Computed values

Calculations on the 197Au Mössbauer spectrum of TiPd4Au4 in I4/mmm with r2SCAN meta-GGA yield a quadrupole splitting (Au) of 0.81 mm/s, a field gradient Vzz (Au) of 7.39 ×10²¹ V/m² and a field gradient's asymmetry (Au) of 0.44.
With r²SCAN+rVV10, we obtain for the Mössbauer signal from 197Au nuclei in K2AuSbBr6 in P1 a quadrupole splitting (Au) of -3.73 mm/s, a field gradient Vzz (Au) of -34.9 ×10²¹ V/m² and a field gradient's asymmetry (Au) of 0.23.
Calculations on Ac3NiAl2O9 in P-3m1 with HSE06 hybrid DFT yield a sizes of the largest moments within atomic spheres (Ni) of 1.08 μB.
With r2SCAN meta-GGA, we obtain for the Mössbauer signal from 197Au nuclei in YAuZn4 in Cmcm a quadrupole splitting (Au) of -1.99 mm/s, a field gradient Vzz (Au) of -18.3 ×10²¹ V/m² and a field gradient's asymmetry (Au) of 0.39.
With r2SCAN meta-GGA, we obtain for Zr–Ta–Ca–Ti amorphous alloy (30 at.% Zr, 28 at.% Ta, 27 at.% Ca and 15 at.% Ti) (remark: a learned potential made the glass; the density missed its lab check) a mean coordination by solid-angle shells of 12.150 and a mean bond length by solid-angle shells of 3.267 Å.
With r²SCAN with HSE06 band edges, we obtain for an Yb/Cd2SeTe(001) Schottky junction (remark: this method failed a lab check: a barrier's change between two contacts on one III–V crystal; this method failed a lab check: a barrier's change between two nitrides or other such compounds on Si or Ge) an electron barrier of -0.45 eV.
Calculations on the 99Ru Mössbauer spectrum of La8RuPd2 in C2/m with r2SCAN meta-GGA yield a quadrupole coupling (Ru) of -0.18 mm/s, a field gradient Vzz (Ru) of -2.31 ×10²¹ V/m² and a field gradient's asymmetry (Ru) of 0.55.
Calculations on hexagonal copper(II) sulfide with HSEsol yield a theoretical band gap of 0.00 eV.